DFT results

## V3Ru (Pm-3n)
DFT-LDA results
formation energy from the elements: -0.26 eV/atom